Q: What does revTPSS give for TiSi3O8 (C2/m) (on the lattice of GeSi3O8)?
A: The directional harmonic mean hole mass ⟨1/mh*⟩⁻¹ is 1.390 mₑ.

Task: estimate the WC result for AlGa₅N₆ (Cm).
Answer: directional harmonic mean hole mass ⟨1/mh*⟩⁻¹ 0.466 mₑ